Simulation summary

Crystal	Symmetry	Theory	Basal-plane resistivity scaling figure of merit (ρ$_{0λ}$) [10⁻¹⁶ Ω m²]	Product of resistivity and electron mean free path along the c direction [10⁻¹⁶ Ω m²]	Poisson's ratio ν$_H$ in the Hill approximation	Longitudinal sound velocity v$_l$ (polycrystalline) [km s⁻¹]	v$_t$ (polycrystal) [km s⁻¹]	θ$_D$ from elastic constants [K]
tetragonal NbNiGe	P4/nmm, #129	PBEsol	17.14	7.419	0.321	5.973	3.067	424.0